DFT results

We ran r²SCAN on tetragonal BaCdAsF (P4/nmm) and found that its n(Ba 5p) per atom summed over filled states is 6.0, its mean energy of the filled barium 5p states measured from the valence band edge is -13.17 eV, its n(Cd 4d) per atom summed over filled states is 10, its mean energy of the filled cadmium 4d states measured from the valence band edge is -8.77 eV, its n(As 4s) per atom summed over filled states is 1.8 and its mean energy of the filled arsenic 4s states measured from the valence band edge is -10.22 eV.